First-principles data

According to r²SCAN, Si on the As sublattice at the Ga-terminated core of the Frank partial dislocation of vacancy character in gallium arsenide (GaAs) in F4̄3m, cubic (b = 1/3⟨111⟩, ξ = ⟨110⟩, SF plane (111), best core geometry from the search, supercell length 16.0 Å per defect along the line) has a shortest bond length of Si at the dislocation core in the -1 charge state of 2.43 Å, a Löwdin charge on Si at the dislocation core in charge state -1 of -0.06 e, a distance of the lowest-energy site from the dislocation core centre, charge state -1 of 5.4 Å and a percentage excess in Voronoi volume, in the pristine core, at its preferred site in charge state -1 of 14.7 %.

According to r²SCAN, substitutional Si on the Al site at the As-core 90° Shockley partial in aluminum arsenide (AlAs) in F4̄3m, cubic (Burgers vector 1/6⟨112⟩, line along ⟨110⟩, glide plane (111), core structure: glide set, with the double-period reconstruction, one defect per 16.1 Å of line) has a shortest bond length of Si at the dislocation core in the +1 charge state of 2.35 Å, a Löwdin charge on Si at the dislocation core in charge state +1 of 0.42 e, a distance of the lowest-energy site from the dislocation core centre, charge state +1 of 6.5 Å and a percentage excess in Voronoi volume, in the pristine core, at its preferred site in charge state +1 of -3.6 %.